Calculated properties

Crystal; Symmetry; Case; Functional; Remark; Result
MnV2O3; C2/m, no. 12; -; r²SCAN; -; "maximum atomic magnetic moment μ_max 4.06 μ_B; magnetisation μ_0M 0.00 T; lowest energy among non-FM spin configurations, referenced to FM -293 meV per magnetic atom"
Ca2Cu6Pt7AuO24; P-1, no. 2; -; r²SCAN; -; V/N 10.6 Å³ per atom
NaLa6O9; R-3m, no. 166; -; r²SCAN; -; "modulus of elasticity in shear 30 GPa; modulus of elasticity 81 GPa"
LiCu4Cd10Ga5S20; P2, no. 3; -; r²SCAN; -; magnetic moment 0.00 Bohr magnetons per atom
NdY3S6; P21/m, no. 11; -; r²SCAN+rVV10; -; incompressibility 87 GPa
Nd12ScMg45; R-3m, no. 166; hydrogen at an interstitial site (H_i); r²SCAN; 4f moments left out; "H binding energy (one added atom) 0.81 eV; relaxation volume of one H interstitial 0.7 Å^3; change in total magnetization of the cell upon insertion of one H atom 0.07 μ_B"
K2Cu3SnO6; P-3m1; -; r²SCAN+U+rVV10; -; theoretical direct band gap 1.72 eV
GeSi4H2(0001) slab; P-3m1, no. 164; -; r²SCAN+D4; -; E_surf 0.08 J/m2